Calculated properties

With r2SCAN + Landauer transport, we obtain for Ag occupying the Al site at the (211) twin boundary in θ-CuAl2 (2.71 solute atoms per nm²) (remark: this method missed its lab check on pure metals' clean boundaries; may include another fault beside the boundary; may not be converged) a solute contribution to the specific grain boundary resistance of 0.277 fΩ m², a resistance–area product (RA) of 1.19 fΩ m², an average electron reflection coefficient of 53.1 % and an area-normalized Landauer conductance of 0.4460 ×10¹⁵ S/m².
With rev-vdW-DF2, we obtain for the reaction SiH3CH3* → CH3* + SiH3* on Si-terminated PtSi(011) (axes b < a < c) precovered with 5.1 F per nm² (1.58 nm² cell) (remark: this method missed its lab check on clean surfaces' barriers; the surface itself rearranges; the layer rearranges into a higher form than its reference, and a lower one may exist) an E_a of the reverse step, with the products adsorbed apart as the reference of 2.02 eV.
Calculations on an O atom (bonded to 1 In and 3 Zn; 3.66 Å from the defect) at an O vacancy (charge +2; the missing O was bonded to 2 In and 2 Zn; nearest metals In at 2.4 Å, Zn at 2.5 Å, Zn at 2.7 Å, In at 2.8 Å and Zn at 2.9 Å) in amorphous In-Zn oxide (In:Zn = 1:2) with r²SCAN (remark: not checked against measurements; a learned potential made the glass; includes a lasting rearrangement of the glass; without the cell's charged background, about 0.2 eV higher per unit of positive charge; with the core hole its sign may differ) yield an O 1s binding energy shift without final-state effects, relative to the O average in the defect-free film of -0.01 eV and a change in the atom's initial-state O 1s binding energy on introducing the defect of -0.19 eV.
With HSE, we obtain for W on Hf's site next to interstitial H in monoclinic HfO2 in P21/c (net spin 1 μB at charge +2 and 2 μB at charge +1, in a metastable form at charge +1) (remark: the pair isn't bound at some charges; such values missed their lab check) a PL FWHM (0 K, electron capture, initial charge +2) of 0.56 eV.
With HSE06 on r2SCAN geometries, we obtain for an In atom (bonded to 6 O; 2.77 Å from the defect) at an O vacancy with one H 2.0 Å away (charge -1; as H on metal; the missing O was bonded to 3 In and 1 Ga; the metals nearest to the vacant site are Ga at 1.8 Å, In at 1.8 Å, In at 2.2 Å, In at 2.4 Å and Ga at 3.8 Å) in amorphous In-Ga-Zn-O (In:Ga:Zn = 3:2:1) (remark: such values missed their lab check, which had only other elements; a learned potential made the glass; it may ionize in a larger cell; metals trap two of the electrons, and in HSE06 such forms are almost never as stable as charge +1) a C_Q(¹¹⁵In) of 162 MHz.
With transition-state theory on HSE06-D3(BJ)//r2SCAN+rVV10, we obtain for the etch step (*N)2(*NH)Si(NH2) + HF(g) → (*N)2SiF(NH2)···*NH2 (HF adding across the Si-N back bond (to *NH), with a neighbouring group of the surface as the proton's relay) on amorphous Si3N4 substrate covered with NH2 at 4.3 per nm² and NH at 4.3 per nm² (at the Si that starts bonded to N at 1.71, N at 1.71, N at 1.81 and N at 1.85 Å, 1.16 nm² cell) (remark: r2SCAN+rVV10 missed its lab check on barriers; a higher saddle may lie on the way; its edge-sharing tetrahedra may be unusually reactive; one patch of a glass that a learned potential made; one site of one small amorphous model; the saddle covers only a later part of the step; the surface is metastable, as it has a lower form) a decadic logarithm of the barrier-crossing frequency per vacant site in s⁻¹ from the gas at 1 Torr and 250 °C of -6.4, a decadic logarithm of the barrier-crossing frequency per vacant site in s⁻¹ from the gas at 1 Torr and 600 °C of -2.9, a log10(k/s⁻¹) for barrier crossing from the adsorbed state at 25 °C of -15.3, a log10(k/s⁻¹) for barrier crossing from the adsorbed state at 250 °C of -3.0 and a log10(k/s⁻¹) for barrier crossing from the adsorbed state at 600 °C of 3.7.
With r²SCAN, we obtain for GeTe in R3m, rhombohedral (polar rhombohedral structure, in uniaxial strain normal to (11-20), lateral lattice held) (remark: past the first instability in r2SCAN) a volume change at 6% tensile strain of 6.0 %, a volume change at 9% tensile strain of 9.0 %, a volume change at 12% tensile strain of 12.0 %, a volume change at 15% tensile strain of 15.0 %, a volume change at 18% tensile strain of 18.0 % and a volume change at 21% tensile strain of 21.0 %.
Calculations on a shorted capacitor of polar (Pca21) ZrO2 (111) between Ru(0001) electrodes (6 cation planes thick, hcp Ru strained to fit the film, abrupt single-domain model, polarization counted from cubic fluorite, with 1/2 O removed for each outermost cation at its top interface, at the bottom electrode) with TASK on r2SCAN+rVV10 geometries (remark: the same calculation in r2SCAN+rVV10 missed its lab check; includes any change in the interface's bonding) yield a Φ_n(P away from electrode) − Φ_n(P toward electrode) of -0.30 eV.
With LAK with a full core hole on r2SCAN geometries, we obtain for an O atom (neighbours Ga at 1.89 Å (which has 4 O), Ga at 1.91 Å (4 O), Ga at 1.96 Å (5 O); 2.47 Å from the defect) at an O vacancy (charge +2; the missing O was bonded to 3 Ga; nearest metals Ga at 2.2 Å, Ga at 2.2 Å, Ga at 2.8 Å, Ga at 3.3 Å and Zn at 3.4 Å) in amorphous Ga-Zn-O with Ga:Zn = 2:1 (1 eV broadening, energy scale calibrated to ZnO's measured peak) (remark: such values missed their lab check; a learned potential made the glass; includes a lasting rearrangement of the glass) an O K-edge absorption onset at a cross section of 0.25 Mb of 531.92 eV, a centroid energy of the O K-edge absorption spectrum between 528 and 548 eV of 538.95 eV, an E_peak (O K-edge XAS, peak 1 of 3) of 534.6 eV, a position of the 2nd of 3 oxygen K-edge absorption peaks of 537.8 eV and an energy of the 3rd of 3 absorption maxima at the oxygen K edge of 541.5 eV.
With RPBE on r2SCAN geometries, we obtain for a substitutional manganese impurity at the nitrogen site in VN in P-6m2, hexagonal (remark: not checked against measurements) a solution energy of Mn relative to bulk Mn and N2 of 6.36 eV.
Calculations on the gas-phase dissociative electron attachment e⁻ + TeH(NiPr2) → Te(NiPr2)⁻ + H with PBE0-D3(BJ)//ωB97X-D3(BJ) (remark: not checked against measurements) yield a thermodynamic threshold energy at 0 K of 0.92 eV.
Calculations on gas-phase ligand exchange between Rh(CH2CHCH2)3 and Zn(C2H5)2 to form Rh(CH2CHCH2)2(C2H5) and Zn(CH2CHCH2)(C2H5) with PBE0-D3(BJ)//ωB97X-D3(BJ) (remark: not checked against measurements; the saddle lies below the separated products; part of the path wasn't followed, so the barrier may be higher; a lower saddle may exist) yield an enthalpy of the singlet transition state relative to the separated reactants at 298 K of 33.2 kJ/mol.
With PBEsol (partly with r2SCAN force constants) + T-matrix and Boltzmann transport, we obtain for a niobium substitutional in diamond-cubic Ge (charge +1, Nb relaxed off the site, like an interstitial beside a vacancy, no free-carrier scattering, 1e20 defects/cm³) (remark: the same calculation in r2SCAN missed its lab check on dopants that give free carriers; rough, as its electronic state depends on the k-points; the host's gap nearly or wholly closes in this functional; rough, as an atom is too loosely held to be harmonic; the force constants are rough; sensitive to a small gap between the defect's levels) a reduction in lattice thermal conductivity at 300 K of 64 % and an additional thermal resistivity at 300 K of 36 m K/kW.
Calculations on Sc dissolved in RhSi in Pnma, orthorhombic (rich limits set by the pure elements or spontaneous vacancies, ignoring other compounds) with RPBE on r2SCAN geometries (remark: the same calculation in r2SCAN missed its lab check; this route is in doubt) yield an activation energy for Rh-vacancy-mediated diffusion at equilibrium under Rh-rich conditions, referenced to the most stable site of 6.97 eV and a Si-rich equilibrium activation enthalpy of diffusion via V_Rh, with its most stable site as the zero of energy of 3.51 eV.
Calculations on Mg on C's site in Si2CN4 in Aea2 (with chemical potentials relative to the elements of -3.01 eV for Mg and 0 eV for C) with r2SCAN with HSE06 band edges (remark: the host itself is unstable; the chemical potentials are unsure; not converged with the cell's size; an unsure finite-size correction; not checked against measurements) yield a ΔE_f(q = +4) with the Fermi energy at the VBM of 0.22 eV and a ΔE_f(q = +3) with the Fermi energy at the VBM of 0.19 eV.
Calculations on a substitutional niobium impurity at the aluminum site in ordered AlSb0.125As0.875 in F-43m, cubic (an ordered alloy, on the 16e site with 4 As neighbours at a mean 2.48 Å) with DD-RSH-CAM yield a zero-phonon line energy E_ZPL for capture of an electron by the defect with charge +1 of 1.43 eV, a Franck–Condon shift for electron capture at charge +1 of 0.14 eV, an avg. phonon energy (e⁻ capture at q = +1) of 37 meV, a lower bound to the Huang-Rhys S factor for electron capture at a centre in charge state +1 of 3.9, a classical barrier for electron capture by multiphonon emission at a center of charge +1 of 2.89 eV and a photoluminescence peak energy for radiative recombination of a conduction-band electron with the defect in charge state +1 of 1.29 eV.